formula & symmetry & system & method & remark & result \\
\hline
barium titanium tin oxide (Ba2TiSnO6) & Pmm2, #25 & S_O (site 1 of 5), 1 in every 24 substituted & SevenNet-l3i5 (machine-learned potential) & - & substitution energy 3.6 eV \\
A15 Nb3Pt & - & Ru_Nb, 1 in every 24 substituted & DFT (PBEsol) & - & density of states within about 0.4 eV of the Fermi level 1.043 states/eV per atom \\
Mg3Y3IrZn2 & P-62m & - & r2SCAN+SOC & doubtful: it includes the strain energy of another functional's geometry & energy of formation -0.4 eV/atom \\
zeta-Cu10Sn3 & P63/m, #176 & Pb_Sn, 1 in every 6 substituted & DFT (PBEsol) & - & substitution energy 0.9 eV \\
EuCuGa3 intermetallic & I4mm, #107 & (100)-oriented surface, 4.2 Å thick layer & DFT (r2SCAN) & not the ground state & net moment 1.5 μB/atom \\
lanthanum copper oxide (La2Cu2O5) & P42/m, #84 & Ba_La, 1 in every 8 substituted & hybrid DFT (HSE06) & doubtful: the cell isn't fully relaxed & density of states within about 0.4 eV of the Fermi level 0.188 states/eV per atom \\
Pt5Sn intermetallic & C2/m, #12 & V_Pt^{×} (site 3 of 3), 36-atom cell, Pt-rich growth conditions & hybrid DFT (HSE06) & doubtful: it includes the strain energy of another functional's geometry & defect formation energy 0.7 eV \\
HfSn2S2Te2Se2 & Cm, #8 & - & HSE03 & - & computed band gap 0.0 eV \\